DFT results

the barium indium arsenide BaIn$_{2}$As$_{2}$ in P6$_{3}$/mmc, No. 194 was studied in r²SCAN+rVV10, where its formation energy equals -0.80 eV per atom.

Within r2SCAN meta-GGA, ZnGa6Sn in P-1 is found to have a formation energy of 0.12 eV per atom.

EuHf(BO$_{3}$)$_{2}$ in R$\bar{3}$, No. 148 was studied in r2SCAN meta-GGA, where its formation energy equals -3.16 eV per atom.

CoCuP in P4/nmm was studied in r2SCAN meta-GGA, where its formation energy equals -0.26 eV per atom.

Within r2SCAN meta-GGA, antipolar orthorhombic zirconia is found to have a formation energy of -3.73 eV per atom. In experiments on ZrO2 (monoclinic, P21/c), the formation enthalpy is -1100.6 kJ/mol (298 K).

the lithium terbium holmium telluride Li$_{4}$TbHo$_{3}$Te$_{8}$ in R$\bar{3}$m, No. 166 was studied in r²SCAN+rVV10, where its formation energy equals -1.52 eV per atom.

intermetallic Rh$_{3}$CuAl$_{2}$ in P4/mmm, No. 123 was studied in r2SCAN meta-GGA, where its formation energy equals -0.79 eV per atom.

Sc4Ir2Cu3 in P-3m1 was studied in r2SCAN meta-GGA, where its formation energy equals -0.58 eV per atom.

Within r²SCAN+rVV10, C10H15ClN4O2S in P-1 is found to have a formation energy of -0.23 eV per atom.

Within r²SCAN+rVV10, the rubidium lead yttrium oxide RbPbYO$_{3}$ in P2$_{1}$/m, No. 11 is found to have a formation energy of -2.43 eV per atom.

Ti$_{4}$CSb$_{2}$P in P$\bar{3}$m1, No. 164 was studied in r2SCAN meta-GGA, where its formation energy equals -0.81 eV per atom.

intermetallic NiCu$_{3}$Ga in Cmcm, No. 63 was studied in r2SCAN meta-GGA, where its formation energy equals -0.05 eV per atom.